Computed values

Within HSE06 on r2SCAN geometries, an In atom (bonded to 5 O; 3.43 Å from the defect) at interstitial H (charge -1; as H on metal; nearest metals Zn at 1.7 Å, Ga at 1.7 Å, Ga at 3.1 Å, In at 3.4 Å and In at 3.4 Å) in glassy InGaZnO<sub>4</sub> (remark: such values missed their lab check, which had only other elements; a learned potential made the glass; usually not the lowest form at this charge; includes a lasting rearrangement of the glass) is found to have a ¹¹⁵In nuclear quadrupole coupling constant (C_Q) of 261 MHz.

An In atom (bonded to 6 O; to 5 O without the defect; 3.76 Å from the defect) at interstitial H (charge -1; as H on metal; nearest metals Ga at 1.5 Å, Ga at 1.9 Å, Ga at 3.1 Å, Ga at 3.6 Å and In at 3.8 Å) in amorphous In-Ga-Zn-O (In:Ga:Zn = 2:3:1) was studied in HSE06 on r2SCAN geometries (remark: such values missed their lab check, which had only other elements; a learned potential made the glass; usually not the lowest form at this charge; includes a lasting rearrangement of the glass), where its ¹¹⁵In nuclear quadrupole coupling constant (C_Q) equals -286 MHz.

Within HSE06 on r2SCAN geometries, an In atom (bonded to 5 O and 1 H; to 6 O without the defect; 2.34 Å from the defect) at an O vacancy holding one H (charge +1; as H on metal; the missing O was bonded to 4 In; nearest metals In at 2.0 Å, In at 2.3 Å, In at 2.4 Å, In at 2.4 Å and In at 3.4 Å) in amorphous In-Ga-Zn-O (In:Ga:Zn = 3:1:2) (remark: such values missed their lab check, which had only other elements; a learned potential made the glass; the structure isn't a minimum in HSE06; includes a lasting rearrangement of the glass) is found to have a ¹¹⁵In nuclear quadrupole coupling constant (C_Q) of 160 MHz.

An In atom (bonded to 5 O; 3.95 Å from the defect) at an O vacancy holding one H (charge +1; as H on metal; the missing O was bonded to 2 In and 1 Ga; nearest metals In at 2.0 Å, In at 2.2 Å, Ga at 2.9 Å, In at 3.3 Å and In at 3.9 Å) in amorphous In-Ga-Zn-O (In:Ga:Zn = 4:1:1) was studied in r2SCAN meta-GGA (remark: such values missed their lab check, which had only other elements; a learned potential made the glass; includes a lasting rearrangement of the glass), where its ¹¹⁵In nuclear quadrupole coupling constant (C_Q) equals -195 MHz and its quadrupole asymmetry parameter η equals 0.55.

An In atom (bonded to 6 O at 2.08 to 2.33 Å) in amorphous In-Ga-O with In:Ga = 2:1 (quenched sample no. 1, free of defects) was studied in HSE06 on r2SCAN geometries (remark: such values missed their lab check, which had only other elements; a learned potential made the glass), where its ¹¹⁵In nuclear quadrupole coupling constant (C_Q) equals 97 MHz.

An In atom (bonded to 6 O at 2.11 to 2.30 Å) (the lower in coupling of 2 such) in amorphous In-Ga-Zn-O (In:Ga:Zn = 10:1:1) (quenched sample no. 3, free of defects) was studied in r2SCAN meta-GGA (remark: such values missed their lab check, which had only other elements; a learned potential made the glass), where its ¹¹⁵In nuclear quadrupole coupling constant (C_Q) equals 112 MHz and its quadrupole asymmetry parameter η equals 0.04.

An In atom (bonded to 5 O; 3.50 Å from the defect) at an O vacancy holding two H (charge 0; as two H on metals; the missing O was bonded to 1 In and 3 Zn; nearest metals Zn at 1.9 Å, Zn at 2.1 Å, In at 2.1 Å, Zn at 2.8 Å and Zn at 3.3 Å) in amorphous In-Ga-Zn oxide (In:Ga:Zn = 3:1:1) was studied in r2SCAN meta-GGA (remark: such values missed their lab check, which had only other elements; a learned potential made the glass; the sign means little, as η is near 1), where its ¹¹⁵In nuclear quadrupole coupling constant (C_Q) equals 279 MHz and its quadrupole asymmetry parameter η equals 0.93.

Within HSE06 on r2SCAN geometries, an In atom (bonded to 6 O; 3.48 Å from the defect) at interstitial H (charge -1; as H on metal; nearest metals Zn at 1.7 Å, In at 2.0 Å, Ga at 2.7 Å, In at 3.2 Å and In at 3.3 Å) in amorphous In-Ga-Zn-O (In:Ga:Zn = 2:1:1) (remark: such values missed their lab check, which had only other elements; a learned potential made the glass; usually not the lowest form at this charge) is found to have a ¹¹⁵In nuclear quadrupole coupling constant (C_Q) of 108 MHz.

Within HSE06 on r2SCAN geometries, an In atom (bonded to 6 O; to 5 O without the defect; 3.14 Å from the defect) at interstitial H (charge -1; as a hydroxyl; nearest metals Ga at 2.3 Å, Zn at 2.4 Å, Zn at 2.5 Å, Ga at 2.6 Å and In at 2.8 Å) in amorphous In-Ga-Zn-O (In:Ga:Zn = 1:1:2) (remark: such values missed their lab check, which had only other elements; a learned potential made the glass; metals trap two of the electrons, and in HSE06 such forms are almost never as stable as charge +1; includes a lasting rearrangement of the glass; the sign means little, as η is near 1) is found to have a ¹¹⁵In nuclear quadrupole coupling constant (C_Q) of -160 MHz.

Within LAK on r2SCAN geometries, an In atom (bonded to 6 O; 3.00 Å from the defect) at interstitial H (charge +1; as a hydroxyl; nearest metals In at 2.5 Å, In at 2.6 Å, In at 2.7 Å, In at 2.9 Å and In at 3.0 Å) in amorphous In-Zn oxide (In:Zn = 5:1) (remark: such values missed their lab check, which had only other elements; a learned potential made the glass) is found to have a ¹¹⁵In nuclear quadrupole coupling constant (C_Q) of 164 MHz.

An In atom (bonded to 5 O; 2.95 Å from the defect) at an O vacancy holding two H (charge +2; as one H on metal and a hydroxyl; the missing O was bonded to 4 In; nearest metals In at 2.1 Å, In at 2.5 Å, In at 2.8 Å, In at 2.9 Å and In at 3.5 Å) in glassy In<sub>2</sub>O<sub>3</sub> was studied in HSE06 on r2SCAN geometries (remark: such values missed their lab check, which had only other elements; a learned potential made the glass), where its ¹¹⁵In nuclear quadrupole coupling constant (C_Q) equals 294 MHz.

An In atom (bonded to 6 O at 2.12 to 2.46 Å) in amorphous In-Ga-Zn oxide (In:Ga:Zn = 2:2:1) (defect-free, quenched sample 4) was studied in r2SCAN with semicore states (remark: such values missed their lab check, which had only other elements; a learned potential made the glass), where its ¹¹⁵In nuclear quadrupole coupling constant (C_Q) equals 212 MHz.

An In atom (bonded to 5 O; 2.99 Å from the defect) at interstitial H (charge +1; as a hydroxyl; nearest metals Ga at 2.5 Å, Ga at 2.6 Å, In at 2.7 Å, In at 3.0 Å and In at 3.0 Å) in amorphous In-Ga-O with In:Ga = 1:1 was studied in HSE06 on r2SCAN geometries (remark: such values missed their lab check, which had only other elements; a learned potential made the glass), where its ¹¹⁵In nuclear quadrupole coupling constant (C_Q) equals -119 MHz.

Within LAK on r2SCAN geometries, an In atom (with a share of the trapped electrons; neighbours O at 2.03, 2.18, 2.18 and 2.39 Å; nearest metal In at 2.83 Å; 1.65 Å from the defect) at an O vacancy (charge 0; the missing O was bonded to 3 In; nearest metals In at 1.6 Å, In at 2.0 Å, In at 2.3 Å, In at 3.6 Å and In at 3.6 Å) in amorphous In-Zn-O with In:Zn = 2:1 (remark: such values missed their lab check, which had only other elements; a learned potential made the glass; it may ionize in a larger cell) is found to have a ¹¹⁵In nuclear quadrupole coupling constant (C_Q) of -239 MHz and a quadrupole asymmetry parameter η of 0.56.

An In atom (bonded to 6 O at 2.09 to 2.60 Å) in amorphous In-Ga-Zn-O (In:Ga:Zn = 5:1:6) (quenched sample no. 1, free of defects) was studied in HSE06 on r2SCAN geometries (remark: such values missed their lab check, which had only other elements; a learned potential made the glass), where its ¹¹⁵In nuclear quadrupole coupling constant (C_Q) equals 233 MHz.

An In atom (bonded to 5 O at 2.09 to 2.18 Å) in amorphous In-Ga-Zn oxide (In:Ga:Zn = 4:2:3) (defect-free, quenched sample 3) was studied in HSE06 on r2SCAN geometries (remark: such values missed their lab check, which had only other elements; a learned potential made the glass), where its ¹¹⁵In nuclear quadrupole coupling constant (C_Q) equals 239 MHz.

An In atom (bonded to 6 O at 2.05 to 2.46 Å) in amorphous In-Ga-Zn-O (In:Ga:Zn = 1:3:2) (quenched sample no. 7, free of defects) was studied in r2SCAN meta-GGA (remark: such values missed their lab check, which had only other elements; a learned potential made the glass; the sign means little, as η is near 1), where its ¹¹⁵In nuclear quadrupole coupling constant (C_Q) equals 289 MHz and its quadrupole asymmetry parameter η equals 0.94.

An In atom (bonded to 5 O; 3.79 Å from the defect) at interstitial H (charge -1; as a hydroxyl; nearest metals Ga at 2.5 Å, In at 2.6 Å, In at 2.9 Å, Ga at 3.0 Å and In at 3.1 Å) in amorphous In-Ga-O with In:Ga = 3:1 was studied in LAK on r2SCAN geometries (remark: such values missed their lab check, which had only other elements; a learned potential made the glass; metals trap two of the electrons, and in HSE06 such forms are almost never as stable as charge +1), where its ¹¹⁵In nuclear quadrupole coupling constant (C_Q) equals 134 MHz.